First-principles data

| Compound | Space group | System | Theory | Remark | Result |
|---|---|---|---|---|---|
| GaHf2C | P63/mmc, #194 | In replacing Ga (InGa), 1 of 8 replaced | HSE06 | - | substitution energy 0.29 eV |
| PdLa3 | Pnma, #62 | (100) facet, 7.2 Å slab | rev-vdW-DF2 | - | calculated band-gap energy 0.00 eV |
| Sc2SbS | R-3m, #166 | (10-10) facet, 9.9 Å slab | HSE06 | doubtful: it includes the strain energy of another functional's geometry | surface energy γ 1.07 J m-2 |
| Y6CSe5 | C2/m | - | r²SCAN | - | volume per atom 22.8 Å^3/atom |
| AuPt3La4 | Pmm2, #25 | neutral Au-on-La antisite defect (AuLa) (next to 7 Pt), calculated in a cell of 32 atoms | r²SCAN | - | electronic density of states near the Fermi level (within about 0.4 eV) 0.699 states/eV per atom |
| GeSc2Te4 | I-4m2, #119 | (100) facet, 5.8 Å slab | r²SCAN | - | VBM depth below vacuum 5.08 eV |
| scheelite-type VScO4 | - | (001) facet, 10.5 Å slab | HSE06 | - | mean nearest-neighbor separation 1.773 Å; slab thickness between the outermost nuclei 9.786 Å; shortest interatomic contact 1.675 Å |
| ZnLa3O | Imma, #74 | neutral C interstitial (C_{i}), calculated in a cell of 30 atoms | r²SCAN | doubtful: the cell, or its vacuum, may be too small for this result | electronic density of states near the Fermi level (within about 0.4 eV) 0.667 states/eV per atom |
| Zr2Sc6O | C2/m, #12 | - | HSE06 | doubtful: it includes the strain energy of another functional's geometry | E_form -0.64 eV per atom |
| Sr2NiCu3Si2 | P3m1 | (11-20) surface, 10.2 Å film | SCAN+rVV10 | - | electronic density of states near the Fermi level (within about 0.2 eV) 0.447 states/eV per atom |
| Sn7SiC4Ge4 | Cm | - | LDA | doubtful: it includes the strain energy of another functional's geometry | E_form 0.54 eV per atom |
| TiIrRh2 | P4/mmm | - | LDA | - | electronic density of states near the Fermi level (within about 0.4 eV) 0.859 states/eV per atom |
| Ni3Sb | Pm-3m, #221 | (111) facet, 4.2 Å slab | LDA | doubtful: it includes the strain energy of another functional's geometry | surface energy γ 1.51 J m-2 |
| tetragonal Al3PdCe | - | - | r2SCAN+D3(BJ) | - | electronic density of states near the Fermi level (within about 0.2 eV) 1.171 states/eV per atom |
| Pt7ZrSi2 | I4/mmm, #139 | - | MACE-MPA-0 (machine-learned potential) | - | G_VRH 73.22 GPa; E_VRH 197.3 GPa; C11 299.8 GPa; C12 185.1 GPa; C13 159.9 GPa; C33 325.6 GPa |
| Al4GaAs2Sb3 | I-4m2, #119 | (100) facet, 4.2 Å slab | r²SCAN | - | VBM depth below vacuum 5.21 eV |
| InPt4 | I4/m, #87 | (100) facet, 6.3 Å slab | HISS | doubtful: it includes the strain energy of another functional's geometry | surface energy γ 1.77 J m-2 |
| SrCa2Zn2 | - | (100) film, about 9 Å thick (on the ordered crystal's own axes), with Ba for the outermost Ca | r²SCAN | doubtful | electronic density of states near the Fermi level (within about 0.2 eV) 0.862 states/eV per atom |
| SnNiPt3Pd3 | Amm2, #38 | - | SOGGA | - | E_form -0.23 eV per atom |
| InAl5 | P4/mmm | neutral In-on-Al antisite (site 3 of 3), 54-atom cell | HSE06 | doubtful | electronic density of states near the Fermi level (within about 0.4 eV) 0.341 states/eV per atom |
| MgBrAt | C2/m, #12 | two-dimensional structure, 1L nanosheet | HSE06+D3 | - | mean nearest-neighbor separation 2.776 Å; thickness between the outermost atoms 3.607 Å; lattice constant a 4.085 Å; unit cell dimension b 6.972 Å |
| Nb2O3 | C2/c, #15 | (100) facet, 8.2 Å slab | HISS+SOC | - | VBM depth below vacuum 4.66 eV |
| RuMnNbTi | P4mm, #99 | - | r2SCAN+rVV10 | - | E_form -0.39 eV per atom |
| CuAgCs2Br6 | I4/mmm, #139 | (100) facet, 3.7 Å slab | HISS+SOC | - | VBM depth below vacuum 7.10 eV |
| MgPSe3 | - | Te substituting for Se in a sheet, 1 in 24 | SCAN+rVV10 | - | VBM depth below vacuum 6.17 eV |
| Al2O3 | P63/mmc | neutral Al vacancy (5-fold site), 40-atom cell | r²SCAN | - | mean outward NN displacement Δr around the defect 0.041 Å; maximum host-atom displacement 0.146 Å |
| ordered InAs0.4Sb0.6 | Cm, #8 | - | SevenNet-l3i5 (machine-learned potential) | without LO-TO splitting | highest Γ-point phonon frequency 192 cm^-1 |
| ZrNaRb2OF5 | I4mm, #107 | - | PBEsol | without LO-TO splitting | highest Γ-point phonon frequency 763 cm^-1 |
| TaNb2MoS8 | Pmm2 | neutral S vacancy (site 3 of 4), 24-atom cell, from the pure elements | r2SCAN+D3(BJ) | - | ΔEf 3.36 eV |
| Y8P3Se4S | R-3m, #166 | Sc replacing Y (ScY) (next to 2 P, 1 S and 3 Se), 1 of 16 replaced | r²SCAN | - | electronic density of states near the Fermi level (within about 0.4 eV) 0.343 states/eV per atom |
| Ta2Cu3O8 | P-1, #2 | - | PBEsol | not the ground state | magnetization M 0.22 μ_B/atom |
| IrMoV14 | P4/mmm, #123 | neutral vacant vanadium site (Va_{V}) (site 5 of 5), calculated in a cell of 32 atoms | SOGGA | - | electronic density of states near the Fermi level (within about 0.4 eV) 1.299 states/eV per atom |